Relaxed structures from a DFT study of interstitial H near the interface of amorphous HfO2 on monolayer WSe2

They can include metastable forms and reference structures, such as a clean host or a free molecule. Learned potentials proposed many of the starting structures, and made any amorphous part.

A periodic cell (H9Hf50O104Se32W16, charge +1), relaxed in r2SCAN+rVV10:
211
Lattice="13.1978 0 0 0 11.4296 0 0 0 20.1295" pbc="T T T"
Se 7.016 3.539 1.545
Se 8.689 6.426 1.537
Se 2.055 0.677 1.636
Se 5.352 0.714 1.614
Se 8.71 0.693 1.591
Se 11.999 0.691 1.604
Se 0.426 3.538 1.595
Se 3.689 3.513 1.615
Se 10.367 3.539 1.562
Se 2.057 6.414 1.605
Se 5.326 6.406 1.563
Se 12 6.402 1.581
Se 0.428 9.267 1.604
Se 3.687 9.307 1.623
Se 7.051 9.289 1.569
Se 10.357 9.275 1.578
W 8.694 2.615 3.216
W 3.696 5.44 3.244
W 7.028 5.459 3.186
W 10.337 5.451 3.215
W 5.371 8.337 3.212
W 8.693 8.326 3.223
W 7.041 11.186 3.242
W 2.052 2.581 3.29
W 5.378 2.622 3.261
W 11.975 2.594 3.267
W 0.412 5.446 3.261
W 2.07 8.317 3.278
W 11.979 8.301 3.257
W 0.42 11.158 3.299
W 3.718 11.18 3.302
W 10.348 11.168 3.26
Se 5.376 6.415 4.834
Se 5.414 0.725 4.942
Se 8.69 0.716 4.904
Se 0.404 3.558 4.945
Se 3.704 3.551 4.925
Se 7.064 3.583 4.869
Se 10.313 3.568 4.904
Se 2.054 6.4 4.915
Se 8.672 6.403 4.855
Se 11.955 6.396 4.925
Se 3.745 9.253 4.937
Se 7.032 9.267 4.888
Se 10.325 9.258 4.923
Se 2.065 0.682 4.974
Se 11.966 0.697 4.951
Se 0.416 9.243 4.952
H 5.818 6.658 7.049
H 2.798 5.666 7.212
O 5.452 3.438 7.256
H 8.482 7.018 7.316
H 0.361 0.367 7.531
O 3.531 6.079 7.689
O 0.122 10.868 7.7
O 0.942 2.092 7.752
O 10.986 2.487 7.817
O 6.128 6.301 7.896
O 8.391 7.712 7.985
Hf 5.961 1.721 8.073
O 2.821 9.389 8.169
O 4.019 0.967 8.258
O 7.97 1.348 8.438
O 13.104 5.056 8.458
O 1.043 7.676 8.534
Hf 12.691 3.184 8.602
Hf 4.989 4.7 8.722
O 11.935 8.641 8.896
O 6.026 11.135 8.916
O 10.676 6.392 9.017
Hf 2.391 1.894 9.066
O 3.16 3.804 9.132
Hf 2.996 7.527 9.095
Hf 0.649 9.657 9.097
Hf 9.92 2.01 9.341
Hf 10.006 8.259 9.291
O 5.01 8.531 9.319
Hf 4.073 10.482 9.263
Hf 12.735 6.697 9.542
Hf 6.827 7.473 9.472
O 8.766 3.737 9.593
O 5.798 2.886 9.694
O 9.865 11.194 9.709
O 8.102 9.186 9.84
O 2.091 11.4 9.782
Hf 7.804 11.217 9.856
O 0.826 2.916 10.221
O 6.49 5.451 10.191
O 4.088 6.067 10.204
O 11.72 1.331 10.303
O 11.303 3.645 10.304
Hf 9.917 5.18 10.579
O 1.635 6.239 10.595
O 2.259 9.039 10.608
O 8.783 7.021 10.716
O 13.049 10.576 10.917
Hf 7.283 3.335 11.005
Hf 2.344 4.356 10.995
O 8.362 1.441 11.077
O 3.163 2.112 11.109
O 13.118 8.026 11.181
O 10.484 8.96 11.208
O 4.279 10.765 11.335
Hf 11.15 11.087 11.349
O 11.569 6.064 11.384
O 6.377 7.837 11.573
O 7.05 10.488 11.67
Hf 12.621 2.636 11.797
Hf 1.691 11.001 11.809
Hf 5.222 6.064 11.886
O 8.838 4.342 12.103
Hf 1.717 7.735 12.113
Hf 8.437 8.737 12.053
O 6.271 1.913 12.282
Hf 4.373 1.279 12.401
O 0.857 4.23 12.373
O 3.743 4.688 12.38
O 6.309 4.433 12.54
O 3.813 7.805 12.473
O 0.757 1.248 12.642
Hf 11.688 7.65 12.635
Hf 5.263 9.369 12.593
O 11.269 1.203 12.781
O 9.366 10.66 12.86
Hf 7.622 0.523 13.078
O 1.355 9.499 13.154
O 2.936 0.162 13.343
O 11.75 3.708 13.319
O 9.727 8.06 13.509
O 0.438 7.076 13.583
O 11.905 9.523 13.646
O 5.584 11.296 13.613
O 7.136 8.93 13.693
O 8.558 2.241 13.777
Hf 7.852 4.21 13.921
O 3.692 2.467 13.98
Hf 0.004 5.044 14.107
O 7.979 6.214 14.093
O 11.423 6.195 14.135
O 5.234 6.301 14.067
Hf 10.527 2.391 14.246
Hf 1.869 1.542 14.437
Hf 4.302 4.346 14.408
O 2.704 5.57 14.618
O 4.8 8.997 14.638
O 0.666 3.129 14.814
Hf 10.234 10.018 14.758
Hf 0.344 9.42 15.026
O 6.253 3.832 15.083
O 9.612 4.256 15.137
Hf 6.636 7.524 15.061
O 7.676 11.337 15.056
Hf 9.745 6.491 15.151
O 10.127 0.662 15.348
Hf 3.499 7.277 15.258
O 1.219 11.253 15.433
Hf 5.615 10.73 15.556
O 2.039 8.575 15.765
O 10.194 8.345 15.929
O 11.93 10.353 15.984
O 11.507 2.569 16.092
O 13.121 5.196 16.138
O 7.951 6.886 16.434
O 5.205 7.129 16.416
O 2.268 2.109 16.464
O 4.255 3.99 16.531
O 6.706 9.4 16.62
Hf 8.365 0.761 16.813
O 6.173 0.996 16.772
O 8.143 2.824 16.828
O 3.987 11.119 16.798
Hf 0.241 3.226 16.868
O 12.87 8.041 16.856
Hf 6.225 3.411 17.09
O 10.153 5.831 17.111
O 2.963 6.595 17.094
Hf 11.406 0.57 17.156
O 9.619 10.577 17.183
Hf 10.101 3.705 17.258
Hf 1.906 0.174 17.393
O 0.082 1.204 17.616
Hf 1.68 8.023 17.824
Hf 10.849 8.889 17.785
Hf 12.395 6.108 17.92
O 9.97 1.678 18.002
O 6.485 5.147 18.028
Hf 3.2 3.158 18.064
O 11.897 4.091 18.156
Hf 4.748 6.486 18.226
O 1.413 3.831 18.327
Hf 8.243 6.41 18.297
O 1.409 9.966 18.312
Hf 4.989 0.523 18.441
O 5.221 2.58 18.639
O 8.905 8.352 18.607
Hf 7.109 9.357 18.55
O 7.546 0.116 18.715
O 11.764 10.535 18.7
O 3.076 1.161 18.785
O 9.013 4.531 18.925
O 0.818 6.627 18.883
O 11.272 7.378 18.933
O 6.49 7.495 18.901
O 3.626 8.105 18.916
H 12.702 10.422 18.945
O 3.639 4.983 19.144
H 4.093 8.925 19.191
O 5.356 10.158 19.157
H 2.723 5.312 19.257
H 8.118 0.384 19.459
H 8.5 3.966 19.518

A periodic cell (H9Hf50O104Se32W16, charge +1), relaxed in r2SCAN+rVV10:
211
Lattice="13.1978 0 0 0 11.4296 0 0 0 20.1295" pbc="T T T"
Se 6.923 3.521 1.532
Se 8.59 6.408 1.531
Se 1.963 0.661 1.636
Se 5.26 0.693 1.605
Se 8.611 0.67 1.552
Se 11.905 0.674 1.605
Se 0.332 3.526 1.629
Se 3.595 3.502 1.612
Se 10.271 3.518 1.557
Se 1.97 6.398 1.614
Se 5.223 6.385 1.567
Se 11.902 6.391 1.572
Se 0.337 9.25 1.607
Se 3.587 9.284 1.624
Se 6.944 9.273 1.568
Se 10.262 9.261 1.577
W 8.599 2.585 3.199
W 6.932 5.44 3.179
W 10.241 5.434 3.209
W 5.271 8.316 3.214
W 8.594 8.309 3.214
W 6.955 11.175 3.229
W 1.972 2.561 3.298
W 5.286 2.603 3.251
W 11.872 2.572 3.271
W 0.316 5.444 3.269
W 3.602 5.418 3.252
W 1.976 8.299 3.285
W 11.882 8.284 3.255
W 0.327 11.142 3.301
W 3.626 11.16 3.296
W 10.243 11.159 3.251
Se 5.287 6.394 4.838
Se 8.575 6.387 4.847
Se 5.326 0.706 4.93
Se 8.592 0.7 4.899
Se 0.308 3.541 4.944
Se 3.625 3.528 4.935
Se 10.209 3.548 4.897
Se 6.976 3.56 4.851
Se 1.962 6.383 4.929
Se 11.851 6.382 4.926
Se 3.652 9.238 4.94
Se 10.224 9.245 4.912
Se 6.938 9.254 4.879
Se 1.978 0.661 4.974
Se 11.866 0.676 4.951
Se 0.317 9.227 4.953
H 5.837 6.69 7.05
H 2.834 5.64 7.224
O 5.487 3.421 7.264
H 8.529 7.025 7.331
H 0.408 0.348 7.529
O 0.986 2.064 7.741
O 3.568 6.067 7.687
O 0.171 10.846 7.691
O 10.999 2.516 7.787
O 6.162 6.321 7.885
O 8.447 7.712 8.008
Hf 5.997 1.715 8.103
O 2.873 9.368 8.171
O 4.065 0.944 8.267
O 8.004 1.349 8.46
O 13.14 5.027 8.468
O 1.083 7.66 8.525
Hf 12.728 3.146 8.585
Hf 5.043 4.704 8.714
O 11.978 8.631 8.907
O 10.727 6.375 9.048
O 6.068 11.127 8.956
Hf 2.433 1.874 9.064
O 3.221 3.778 9.11
Hf 3.031 7.509 9.098
Hf 0.694 9.641 9.093
Hf 9.964 2.017 9.321
Hf 10.057 8.242 9.325
O 5.046 8.505 9.344
Hf 4.11 10.465 9.281
Hf 12.789 6.673 9.548
Hf 6.875 7.476 9.483
O 8.811 3.738 9.614
O 5.851 2.898 9.711
O 9.908 11.211 9.69
O 2.137 11.381 9.783
O 8.161 9.185 9.875
Hf 7.846 11.216 9.889
O 11.837 1.325 10.178
O 0.894 2.924 10.199
O 6.527 5.489 10.174
O 4.092 6.009 10.222
O 11.341 3.625 10.305
Hf 9.97 5.169 10.614
O 1.658 6.223 10.584
O 2.305 9.018 10.601
O 8.85 7.016 10.754
O 13.103 10.559 10.911
Hf 7.346 3.3 11.025
Hf 2.424 4.354 10.965
O 8.408 1.431 11.1
O 3.221 2.095 11.105
O 13.163 8.017 11.181
O 10.542 8.975 11.235
Hf 11.218 11.111 11.279
O 11.629 6.042 11.416
O 4.302 10.749 11.355
O 6.43 7.834 11.59
O 7.09 10.482 11.701
Hf 12.686 2.638 11.755
Hf 1.752 10.967 11.821
Hf 5.271 6.054 11.889
O 8.902 4.317 12.138
Hf 1.768 7.718 12.112
Hf 8.484 8.742 12.085
O 6.317 1.898 12.319
Hf 4.41 1.277 12.424
O 0.93 4.204 12.358
O 3.809 4.647 12.378
O 6.384 4.439 12.509
O 3.857 7.787 12.471
O 0.796 1.216 12.625
O 11.272 1.26 12.628
Hf 11.756 7.643 12.648
Hf 5.316 9.357 12.603
O 9.387 10.636 12.902
Hf 7.662 0.502 13.148
O 1.416 9.465 13.161
O 11.782 3.719 13.267
O 2.975 0.149 13.36
O 9.794 8.049 13.543
O 0.485 7.04 13.556
O 5.619 11.276 13.622
O 7.191 8.916 13.732
O 11.988 9.484 13.713
O 8.597 2.231 13.816
Hf 7.869 4.211 13.936
O 3.699 2.457 14.001
Hf 0.06 5.015 14.058
O 7.99 6.217 14.124
O 5.262 6.294 14.057
Hf 10.576 2.375 14.181
O 11.482 6.189 14.183
Hf 1.878 1.518 14.437
Hf 4.28 4.349 14.415
O 2.697 5.586 14.561
O 4.847 8.987 14.629
O 0.598 3.037 14.752
Hf 10.306 9.964 14.777
O 10.469 0.574 15.13
O 6.239 3.857 15.065
Hf 9.768 6.502 15.139
Hf 6.641 7.523 15.12
Hf 0.402 9.38 15.086
O 9.618 4.257 15.154
Hf 3.537 7.287 15.219
O 7.667 11.422 15.155
O 1.211 11.28 15.448
Hf 5.611 10.747 15.567
O 2.236 8.722 15.785
O 10.177 8.315 16.024
O 11.501 2.6 16.073
O 0.085 5.109 16.096
O 11.975 10.177 16.147
O 5.176 7.056 16.416
O 2.169 2.203 16.527
O 4.202 3.969 16.531
O 7.968 6.833 16.493
O 13.179 7.827 16.58
O 6.621 9.357 16.645
O 6.042 1.159 16.686
Hf 0.197 3.155 16.796
O 3.975 11.144 16.789
O 8.109 2.879 16.893
Hf 8.222 0.787 17.014
Hf 6.171 3.376 17.045
O 10.316 5.834 17.044
O 2.897 6.563 17.025
O 9.552 10.655 17.011
Hf 11.384 0.545 17.057
Hf 10.085 3.719 17.226
Hf 1.903 0.211 17.418
O 0.026 1.169 17.609
Hf 12.301 6.165 17.629
Hf 1.711 8.054 17.725
O 9.951 1.676 17.925
Hf 10.517 8.99 17.916
O 6.41 5.109 18.045
O 11.941 4.133 18.095
Hf 3.274 3.223 18.184
O 1.364 9.96 18.24
Hf 4.6 6.39 18.256
Hf 5.002 0.519 18.435
Hf 7.994 6.398 18.378
O 7.253 0.017 18.595
O 1.275 3.595 18.562
Hf 6.904 9.402 18.625
O 5.191 2.585 18.667
O 8.753 8.372 18.715
O 3.076 1.164 18.81
O 0.827 6.456 18.811
O 11.53 7.592 18.776
O 11.493 10.636 18.764
O 9.016 4.616 18.89
H 1.5 5.763 18.93
O 3.512 8.04 18.944
O 6.338 7.454 18.96
O 3.614 4.929 19.112
H 12.395 10.486 19.088
H 4 8.872 19.179
O 5.119 10.092 19.171
H 0.744 3.715 19.364
H 8.564 4.004 19.49

A periodic cell (H9Hf50O104Se32W16, net moment 1 μB), relaxed in r2SCAN+rVV10:
211
Lattice="13.1978 0 0 0 11.4296 0 0 0 20.1295" pbc="T T T"
Se 5.271 0.7 1.507
Se 6.911 3.514 1.534
Se 5.221 6.386 1.549
Se 8.589 6.412 1.512
Se 1.967 0.643 1.643
Se 8.597 0.662 1.557
Se 11.902 0.678 1.591
Se 0.329 3.522 1.618
Se 3.594 3.486 1.615
Se 10.268 3.514 1.552
Se 1.962 6.387 1.605
Se 11.898 6.381 1.57
Se 0.324 9.241 1.596
Se 3.571 9.304 1.63
Se 6.941 9.281 1.559
Se 10.26 9.259 1.566
W 5.278 2.526 3.243
W 8.598 2.582 3.193
W 3.608 5.422 3.242
W 10.229 5.431 3.201
W 6.933 5.458 3.167
W 5.263 8.313 3.197
W 8.6 8.306 3.202
W 11.874 8.279 3.248
W 6.889 11.205 3.222
W 10.254 11.152 3.241
W 1.96 2.554 3.29
W 11.87 2.568 3.265
W 0.316 5.436 3.267
W 1.949 8.282 3.274
W 0.299 11.125 3.291
W 3.709 11.21 3.282
Se 6.963 3.551 4.833
Se 5.288 6.4 4.829
Se 8.569 6.39 4.844
Se 1.986 0.642 4.949
Se 8.579 0.692 4.884
Se 0.306 3.533 4.941
Se 3.623 3.517 4.914
Se 10.204 3.545 4.888
Se 1.965 6.374 4.924
Se 11.843 6.376 4.918
Se 0.308 9.217 4.945
Se 10.218 9.243 4.907
Se 3.643 9.252 4.914
Se 6.929 9.257 4.86
Se 5.359 0.72 5.016
Se 11.862 0.677 4.951
H 5.875 6.671 7.042
H 2.901 5.74 7.108
O 5.465 3.446 7.263
H 8.521 7.071 7.303
H 0.417 0.354 7.508
O 3.578 6.094 7.703
O 0.174 10.861 7.699
O 0.99 2.076 7.753
O 10.996 2.537 7.792
O 6.181 6.321 7.894
Hf 6.003 1.717 8.042
O 8.445 7.736 8.004
O 2.867 9.384 8.187
O 4.069 0.963 8.275
O 8.009 1.367 8.455
O 13.134 5.032 8.494
O 1.085 7.67 8.536
Hf 12.727 3.148 8.589
Hf 5.042 4.707 8.718
O 11.98 8.646 8.909
O 6.071 11.141 8.937
O 10.727 6.39 9.05
Hf 2.438 1.889 9.069
O 3.219 3.793 9.128
Hf 3.033 7.52 9.103
Hf 0.7 9.654 9.092
Hf 9.956 2.035 9.318
Hf 10.058 8.257 9.315
O 5.052 8.525 9.35
Hf 4.117 10.485 9.277
Hf 6.878 7.489 9.48
O 8.806 3.756 9.611
Hf 12.787 6.686 9.555
O 5.864 2.908 9.688
O 9.903 11.232 9.688
O 2.141 11.396 9.791
O 8.161 9.204 9.873
Hf 7.839 11.237 9.88
O 11.844 1.338 10.165
O 0.893 2.933 10.209
O 6.529 5.5 10.189
O 4.098 6.037 10.226
O 11.332 3.632 10.318
Hf 9.963 5.182 10.613
O 1.658 6.232 10.597
O 2.298 9.031 10.617
O 8.846 7.033 10.744
O 13.101 10.569 10.911
Hf 7.329 3.319 11.015
Hf 2.415 4.364 10.974
O 8.395 1.449 11.097
O 3.219 2.113 11.116
O 13.159 8.023 11.192
O 10.541 8.993 11.227
Hf 11.216 11.129 11.268
O 11.622 6.051 11.418
O 4.308 10.767 11.352
O 6.433 7.849 11.596
O 7.083 10.502 11.693
Hf 12.682 2.651 11.757
Hf 1.746 10.962 11.825
Hf 5.273 6.072 11.89
O 8.892 4.335 12.135
Hf 1.764 7.726 12.125
Hf 8.491 8.762 12.075
O 6.309 1.919 12.323
Hf 4.406 1.289 12.429
O 0.928 4.207 12.373
O 3.811 4.661 12.378
O 6.374 4.451 12.519
O 3.858 7.801 12.482
O 0.789 1.218 12.633
O 11.263 1.278 12.614
Hf 5.32 9.379 12.599
Hf 11.747 7.649 12.654
O 9.386 10.652 12.897
Hf 7.658 0.519 13.142
O 1.408 9.468 13.167
O 11.783 3.724 13.278
O 2.973 0.151 13.359
O 9.791 8.058 13.53
O 0.476 7.048 13.568
O 5.617 11.293 13.624
O 7.208 8.951 13.726
O 11.986 9.481 13.732
O 8.603 2.244 13.811
Hf 7.871 4.22 13.934
O 3.687 2.464 14.012
Hf 0.05 5.024 14.076
O 8.005 6.224 14.118
O 5.273 6.307 14.07
Hf 10.578 2.381 14.187
O 11.473 6.192 14.181
Hf 1.865 1.506 14.436
Hf 4.281 4.359 14.406
O 2.704 5.601 14.555
O 4.861 9.008 14.623
O 0.599 3.032 14.769
Hf 10.297 9.965 14.771
O 10.508 0.569 15.113
O 6.237 3.868 15.073
Hf 6.665 7.55 15.095
Hf 0.392 9.345 15.113
O 7.661 0.04 15.153
O 9.623 4.259 15.155
Hf 9.774 6.489 15.167
Hf 3.546 7.307 15.211
O 1.206 11.264 15.45
Hf 5.615 10.764 15.576
O 2.219 8.685 15.768
O 10.16 8.317 16.006
O 11.49 2.603 16.083
O 0.053 5.103 16.102
O 11.957 10.154 16.182
O 5.208 7.133 16.416
O 2.184 2.19 16.532
O 4.2 3.997 16.544
O 7.948 6.836 16.48
O 13.155 7.826 16.588
O 6.659 9.392 16.632
O 6.034 1.177 16.715
Hf 0.172 3.161 16.808
O 3.981 11.139 16.794
O 8.104 2.891 16.893
Hf 8.222 0.8 17.027
O 2.965 6.547 17.013
O 9.542 10.665 16.998
Hf 11.381 0.551 17.057
Hf 6.169 3.383 17.051
O 10.24 5.839 17.098
Hf 10.085 3.74 17.246
Hf 1.901 0.141 17.413
O 0.036 1.153 17.588
Hf 12.383 6.187 17.731
Hf 1.716 7.957 17.782
O 9.945 1.676 17.925
Hf 10.575 8.998 17.884
Hf 3.224 3.126 18.111
O 11.938 4.126 18.102
O 6.415 5.118 18.062
Hf 4.7 6.432 18.201
O 1.383 9.909 18.239
Hf 8.083 6.412 18.364
Hf 5.02 0.515 18.472
O 7.254 0.041 18.611
O 1.284 3.587 18.553
Hf 6.952 9.419 18.617
O 5.139 2.625 18.661
O 8.782 8.389 18.672
O 3.067 1.141 18.791
O 0.823 6.492 18.778
O 11.429 7.559 18.81
O 11.48 10.659 18.773
O 8.998 4.585 18.914
O 6.39 7.469 18.918
O 3.573 8.006 18.944
O 3.486 4.98 19.117
O 5.136 10.071 19.13
H 2.605 5.396 19.229
H 4.042 8.848 19.191
H 12.359 10.544 19.163
H 0.805 3.968 19.302
H 8.525 3.993 19.517

A periodic cell (H9Hf50O104Se32W16, charge -1), relaxed in r2SCAN+rVV10:
211
Lattice="13.1978 0 0 0 11.4296 0 0 0 20.1295" pbc="T T T"
Se 5.262 0.716 1.384
Se 6.902 3.515 1.541
Se 10.274 3.505 1.542
Se 5.226 6.409 1.542
Se 8.59 6.407 1.478
Se 10.286 9.252 1.545
Se 8.586 0.642 1.574
Se 11.921 0.678 1.573
Se 0.353 3.511 1.589
Se 3.631 3.485 1.635
Se 1.978 6.385 1.6
Se 11.915 6.369 1.558
Se 0.342 9.236 1.582
Se 3.581 9.331 1.645
Se 6.963 9.321 1.572
Se 1.999 0.632 1.657
W 5.296 2.42 3.245
W 8.606 2.581 3.183
W 10.23 5.431 3.182
W 3.632 5.454 3.243
W 6.935 5.489 3.157
W 5.276 8.325 3.195
W 8.648 8.28 3.182
W 11.892 8.274 3.232
W 10.292 11.128 3.227
W 6.776 11.285 3.224
W 1.968 2.555 3.283
W 11.891 2.568 3.252
W 0.333 5.417 3.251
W 1.949 8.281 3.269
W 0.3 11.113 3.283
W 3.808 11.258 3.279
Se 6.96 3.555 4.81
Se 5.306 6.426 4.833
Se 8.581 6.387 4.843
Se 6.963 9.289 4.826
Se 2.016 0.631 4.927
Se 8.584 0.672 4.854
Se 11.874 0.679 4.944
Se 0.32 3.527 4.936
Se 3.653 3.515 4.894
Se 10.211 3.543 4.87
Se 1.972 6.372 4.919
Se 11.855 6.364 4.895
Se 0.316 9.211 4.939
Se 10.241 9.232 4.893
Se 3.656 9.275 4.903
Se 5.378 0.735 5.149
H 2.965 5.797 7.02
H 5.906 6.641 7.035
O 5.47 3.448 7.271
H 8.504 7.098 7.29
H 0.414 0.341 7.485
O 3.578 6.093 7.711
O 0.165 10.856 7.703
O 0.984 2.066 7.755
O 10.975 2.542 7.792
O 6.191 6.305 7.902
Hf 5.994 1.698 8.007
O 8.432 7.745 8.009
O 2.847 9.378 8.199
O 4.063 0.957 8.294
O 7.996 1.358 8.456
O 13.113 5.014 8.517
O 1.069 7.66 8.534
Hf 12.714 3.125 8.585
Hf 5.04 4.697 8.722
O 11.966 8.641 8.914
O 6.063 11.131 8.943
O 10.707 6.386 9.047
Hf 2.432 1.887 9.07
O 3.211 3.79 9.132
Hf 3.019 7.507 9.099
Hf 0.694 9.645 9.086
Hf 9.936 2.033 9.313
Hf 10.043 8.254 9.318
O 5.042 8.516 9.345
Hf 4.111 10.475 9.281
Hf 6.865 7.485 9.482
O 8.788 3.753 9.61
Hf 12.77 6.679 9.554
O 5.853 2.898 9.688
O 9.889 11.232 9.685
O 2.135 11.392 9.797
O 8.149 9.203 9.886
Hf 7.823 11.235 9.886
O 11.848 1.335 10.135
O 0.886 2.925 10.208
O 6.52 5.498 10.203
O 4.091 6.037 10.228
O 11.307 3.621 10.33
Hf 9.943 5.178 10.612
O 1.654 6.236 10.59
O 2.285 9.028 10.626
O 8.837 7.032 10.752
O 13.085 10.558 10.904
Hf 7.307 3.312 11.008
Hf 2.403 4.365 10.972
O 8.38 1.446 11.095
O 3.214 2.115 11.12
O 13.15 8.013 11.194
O 10.529 8.999 11.232
Hf 11.208 11.137 11.253
O 11.606 6.049 11.408
O 4.321 10.752 11.352
O 6.42 7.847 11.604
Hf 12.672 2.657 11.746
O 7.079 10.494 11.712
Hf 1.725 10.952 11.818
Hf 5.257 6.074 11.899
O 8.866 4.339 12.136
Hf 1.756 7.718 12.129
Hf 8.48 8.759 12.087
O 6.306 1.911 12.335
Hf 4.407 1.273 12.416
O 0.899 4.225 12.351
O 3.777 4.684 12.39
O 6.339 4.44 12.52
O 3.849 7.802 12.497
O 0.765 1.21 12.621
O 11.23 1.296 12.577
Hf 11.735 7.646 12.649
Hf 5.316 9.369 12.626
O 9.371 10.646 12.921
Hf 7.648 0.512 13.159
O 1.394 9.461 13.164
O 2.968 0.137 13.341
O 11.792 3.712 13.295
O 9.782 8.05 13.536
O 0.466 7.05 13.578
O 5.607 11.281 13.646
O 7.198 8.921 13.748
O 11.979 9.467 13.74
O 8.599 2.23 13.816
Hf 7.836 4.206 13.93
O 3.696 2.457 13.988
Hf 0.045 5.024 14.085
O 11.458 6.177 14.148
O 5.266 6.303 14.088
Hf 10.577 2.38 14.186
O 7.991 6.206 14.162
Hf 1.874 1.491 14.415
Hf 4.267 4.353 14.414
O 2.683 5.604 14.574
O 0.674 3.072 14.747
O 4.859 8.997 14.651
Hf 10.291 9.952 14.78
O 10.597 0.559 15.074
O 6.216 3.848 15.082
O 9.578 4.226 15.133
Hf 6.677 7.533 15.149
Hf 0.39 9.339 15.107
O 7.648 0.048 15.169
Hf 9.79 6.466 15.177
Hf 3.544 7.3 15.233
O 1.175 11.253 15.423
Hf 5.605 10.752 15.607
O 2.225 8.7 15.769
O 10.139 8.3 16.024
O 11.478 2.644 16.105
O 13.113 5.054 16.115
O 11.952 10.126 16.203
O 5.206 7.105 16.441
O 2.221 2.104 16.458
O 4.173 4.001 16.54
O 7.982 6.783 16.543
O 13.179 7.801 16.571
O 6.017 1.173 16.738
O 6.654 9.381 16.665
Hf 0.28 3.131 16.796
O 3.966 11.12 16.799
O 8.071 2.899 16.909
O 9.533 10.678 16.933
Hf 11.393 0.559 17.03
Hf 8.194 0.794 17.048
O 10.418 5.728 16.997
O 2.948 6.557 17.035
Hf 6.114 3.395 17.084
Hf 9.989 3.707 17.184
Hf 1.923 0.125 17.381
O 0.04 1.16 17.575
Hf 12.437 6.251 17.711
Hf 1.737 8.003 17.814
O 9.928 1.664 17.898
Hf 10.51 9.021 17.9
Hf 3.138 3.142 18.106
O 6.373 5.126 18.101
Hf 4.653 6.432 18.24
O 1.345 9.931 18.243
O 1.32 3.754 18.34
O 11.896 4.045 18.28
Hf 4.995 0.557 18.512
Hf 8 6.434 18.451
O 7.249 0.039 18.634
O 5.133 2.634 18.681
O 8.729 8.414 18.69
Hf 6.899 9.439 18.68
O 3.028 1.154 18.777
O 0.796 6.625 18.836
O 11.346 7.536 18.756
O 11.431 10.684 18.764
O 8.999 4.621 18.876
O 6.333 7.484 18.959
O 3.562 8.036 18.96
O 5.083 10.085 19.122
H 12.112 3.764 19.181
O 3.505 4.973 19.157
H 4.04 8.879 19.203
H 12.289 10.585 19.201
H 2.598 5.312 19.305
H 8.581 4.037 19.529
